Computed values

| Compound | Space group | Case | measured | Theory | Remark | Result |
|---|---|---|---|---|---|---|
| Pb2RuTaO6 | P4/mmm | P = 15 GPa | - | r2SCAN+SOC | - | net spin moment 0.10 μB/atom |
| Mn4GaC2As | P-6m2 | P = 4.5 GPa | - | SCAN | - | calculated band-gap energy 0.00 eV |
| MoRu2Co | Pmm2 | - | - | r2SCAN+rVV10 | - | average volume per atom 13.0 A^3/atom |
| Mg6SeS2Te3 | P31m | +0.5% isotropic strain within the (0001) plane | - | PBEsol | doubtful | harmonic average of the effective mass of holes over crystal directions 0.470 mₑ |
| Ba2Bi2O5 | P21/c | - | - | r2SCAN | - | minimum distance from O to its nearest neighbors 2.071 angstrom; longest O–X distance (X = first-shell neighbor) 2.265 angstrom |
| Mn2NiIn3 | P4/mmm | - | - | MACE-MPA-0 (machine-learned potential) | without LO-TO splitting | maximum zone-center phonon frequency (no LO-TO splitting) 169 cm-1 |
| NiAgCuAl | Pmmm | - | - | r2SCAN | - | longest Ni–X distance (X = first-shell neighbor) 2.736 angstrom |
| Ba2Co3P3 | Immm | on the lattice of Ba2Pd3P3 | - | r2SCAN | - | DOS near E_F (about ±0.4 eV) 0.453 states/eV per atom; spin polarization near E_F -24.85 %; largest single-site spin moment (m_max) 1.746 μB |
| Ba4AsI5 | Immm | - | - | TPSS | doubtful: it includes the strain energy of another functional's geometry | E_form -1.81 eV atom⁻¹ |
| CaTiO3 | P4mm | - | CaTiO3 (perovskite, Pnma): band gap = 3.5 eV (approximate) | HSE06 | - | calculated band-gap energy 3.82 eV |
| NOF | P212121 | - | - | DSH | - | calculated band-gap energy 7.06 eV |
| Hf2VS2Se4 | Cm | lattice parameters set to Hf2TaS2Se4 values | - | PBEsol+DMFT | - | maximum long-time d-shell magnetic moment in the paramagnetic phase 1.179 μB; largest instantaneous d-shell magnetic moment 2.011 μB; quasiparticle mass renormalization 1.957 |
| Ba2HfBiO6 | R-3 | - | - | SevenNet-l3i5 (machine-learned potential) | - | average volume per atom 16.0 A^3/atom |
| ordered Mg0.25Cd0.75Se0.75Te0.25 | Pmm2 | +0.5% isotropic strain within the (001) plane | - | r2SCAN | - | lattice constant a 4.082 angstrom; cell parameter along the b axis 5.779 angstrom; lattice constant c 8.125 angstrom; density ρ 6.290 g/cc; mean nearest-neighbour distance 2.822 angstrom; minimum distance from Cd to its nearest neighbors 2.834 angstrom |
| Nb2Zr2Se7Te | Pm | - | - | rev-vdW-DF2 | - | E_form -1.02 eV atom⁻¹ |
| epsilon-Ti2N | - | +2.4% isotropic strain within the (110) plane | - | r2SCAN+rVV10 | - | calculated band-gap energy 0.00 eV |